Computed values

crystal & symmetry & method & remark & result \\
\hline
Co1 Cu5 Li6 O12 & C2/m & DFT-r2SCAN & the magnetic order is undecided & net magnetic moment μ 0.0 μ_B/atom \\
Bi$_2$O$_2$S (bismuth oxysulphide) & I4/mmm & r2SCAN+rVV10 & - & cell volume per atom 17 Å^3/atom \\